We ran HSE on Ca2Pd3Sb4 (I4/mmm) (r2SCAN structure) and found that its ρλ along the a axis at constant λ is 14.4 ×10⁻¹⁶ Ω m², its resistivity–mean free path product for transport along c, constant-λ approximation is 111 ×10⁻¹⁶ Ω m² and its ρλ product (constant mean free path, from the direction-averaged conductivity) is 20.3 ×10⁻¹⁶ Ω m².

When Pd5SnSi (P4/mmm) (r2SCAN structure) is calculated with GGA-PBEsol, the ρλ along the a axis at constant λ is 34.1 ×10⁻¹⁶ Ω m², the resistivity–mean free path product for transport along c, constant-λ approximation is 27.1 ×10⁻¹⁶ Ω m² and the ρλ product (constant mean free path, from the direction-averaged conductivity) is 31.4 ×10⁻¹⁶ Ω m².

When tetragonal WSi2 (I4/mmm) (r2SCAN structure) is calculated with HSE, the ρλ along the a axis at constant λ is 58.7 ×10⁻¹⁶ Ω m², the resistivity–mean free path product for transport along c, constant-λ approximation is 51.9 ×10⁻¹⁶ Ω m² and the ρλ product (constant mean free path, from the direction-averaged conductivity) is 56.3 ×10⁻¹⁶ Ω m².

When SrAu2Sn2 (P4/nmm) (r2SCAN structure) is calculated with r²SCAN, the ρλ along the a axis at constant λ is 13.5 ×10⁻¹⁶ Ω m², the resistivity–mean free path product for transport along c, constant-λ approximation is 23.6 ×10⁻¹⁶ Ω m² and the ρλ product (constant mean free path, from the direction-averaged conductivity) is 15.7 ×10⁻¹⁶ Ω m².